Calculated properties

(100) YTeF surface [P4/nmm, tetragonal], 12.2 Å film / PBE0@PBE / electron affinity 2.91 eV